1. tetragonal SrAuCuSi$_2$ (I-4m2), +0.8% strain applied along the [001] axis: PBEsol N(E) within ~0.2 eV of E$_F$ 0.309 states/eV per atom, strain energy 0.440 meV atom⁻¹, uniaxial tensile stress (negative in compression) 0.983 GPa
2. tetragonal SrZn$_2$CdGa (I4mm): PBEsol N(E) within ~0.2 eV of E$_F$ 0.443 states/eV per atom, polycrystalline shear modulus in the Voigt-Reuss-Hill approximation 23.44 GPa, VRH-averaged elastic modulus E 61.57 GPa, elastic stiffness constant C$_{11}$ 103.0 GPa, elastic stiffness constant C$_{12}$ 16.59 GPa, elastic stiffness constant C$_{13}$ 42.69 GPa